Computed values

Within r2SCAN, ordered Hg₀.₅Cd₀.₅I₂ (space group P2/m, No. 10) is found to have an enthalpy of formation of -0.51 eV atom⁻¹.
Fe4Co4BeAl3Si4 (space group P-43m) was studied in r2SCAN, where its enthalpy of formation equals -0.39 eV atom⁻¹.
Pt2Mo-type MoNi₂ was studied in OFR2, where its enthalpy of formation equals -0.09 eV atom⁻¹.
K₃Na₂LiP₁₈ (space group P1, No. 1) was studied in r2SCAN, where its enthalpy of formation equals -0.39 eV atom⁻¹.
Tc3O8 (space group P4/mmm) was studied in r2SCAN, where its enthalpy of formation equals -1.36 eV atom⁻¹.
CuGaGeTe₄ (space group I-4, No. 82) was studied in HSE06, where its enthalpy of formation equals -0.27 eV atom⁻¹.
BiAl4Sn3P4S20Br (space group P1) was studied in r2SCAN+rVV10, where its enthalpy of formation equals -0.62 eV atom⁻¹.
Within B3LYP, tetragonal spinel dizinc titanate is found to have an enthalpy of formation of -2.37 eV atom⁻¹. Experimentally, Zn2TiO4 (P4122) has a formation enthalpy of -1649.8 kJ/mol (tetragonal, 298 K).
Fe₂Ga₃N₅ (space group I-4m2, No. 119) was studied in r2SCAN, where its enthalpy of formation equals -0.42 eV atom⁻¹.
Ti₂Fe₄GaAs (space group P4/mmm, No. 123) was studied in r2SCAN, where its enthalpy of formation equals -0.25 eV atom⁻¹.
Within r2SCAN, Al₃O₃(PO₄) (space group R3m, No. 160) is found to have an enthalpy of formation of -3.05 eV atom⁻¹.
Within r2SCAN, BaMgMn2O6 (space group P-31m) is found to have an enthalpy of formation of -2.50 eV atom⁻¹.
RbTlMn3Te4 (space group Pbam) was studied in r2SCAN+rVV10, where its enthalpy of formation equals -0.71 eV atom⁻¹.
Within r2SCAN, CaSm₂Ni₂ (space group R-3m, No. 166) is found to have an enthalpy of formation of -0.22 eV atom⁻¹.
Within r2SCAN, NaCa₃Gd₄Ti₃Ta₄NbO₂₈ (space group P1, No. 1) is found to have an enthalpy of formation of -3.39 eV atom⁻¹.
Be₂Zn₇As₆ (space group P2₁, No. 4) was studied in r2SCAN, where its enthalpy of formation equals -0.19 eV atom⁻¹.